Computed values

Calculations on alpha-Rh2O3 (NM calculation) with DFT (r2SCAN) yield an enthalpy of formation of -0.89 eV atom⁻¹. Measurements on Rh2O3 (phase not stated) find a formation enthalpy of -91.5 kcal/mol, or -0.794 eV/atom (298 K).

With r²SCAN+U, we obtain for Co3SCl4 (I212121) an enthalpy of formation of -0.88 eV atom⁻¹.

Calculations on TlC4O2F2 (P-1) with r²SCAN+rVV10 yield an enthalpy of formation of -0.90 eV atom⁻¹.

Calculations on TaFe (Pm-3m) with DFT (r2SCAN) yield an enthalpy of formation of -0.05 eV atom⁻¹.

Calculations on BaTiWO6 (P6322) with DFT (r2SCAN) yield an enthalpy of formation of -2.99 eV atom⁻¹.

With optB86b-vdW, we obtain for TlBiSe2 (R-3m) an enthalpy of formation of -0.44 eV atom⁻¹.

With DFT (PBE), we obtain for La2Fe2S5 (P21) an enthalpy of formation of -1.33 eV atom⁻¹.

With DFT (r2SCAN), we obtain for PdHg (Pm-3m) an enthalpy of formation of -0.21 eV atom⁻¹. In the lab, PdHg (P4/mmm) shows a formation enthalpy of -11.3 kcal/mol, or -0.245 eV/atom.

With r²SCAN+D4, we obtain for IrTeI (P21/m) an enthalpy of formation of -0.23 eV atom⁻¹.

Calculations on TiGeSi (Cmcm) with DFT (PBE) yield an enthalpy of formation of -0.49 eV atom⁻¹.

Calculations on MnPd2F6 (P42/mnm) with r²SCAN+U yield an enthalpy of formation of -1.93 eV atom⁻¹.

With DFT (PBE), we obtain for DyAlGe (Cmcm) an enthalpy of formation of -0.66 eV atom⁻¹.

Calculations on CuCoO3 (R32) with r²SCANh yield an enthalpy of formation of -0.96 eV atom⁻¹.

Calculations on Ni2CdB (C2/m) with DFT (r2SCAN) yield an enthalpy of formation of -0.14 eV atom⁻¹.

With DFT (PBE), we obtain for Na2(OH)I (P21/m) an enthalpy of formation of -1.28 eV atom⁻¹.

Calculations on SrCu4P2 (R-3m) with r²SCAN+rVV10 yield an enthalpy of formation of -0.47 eV atom⁻¹.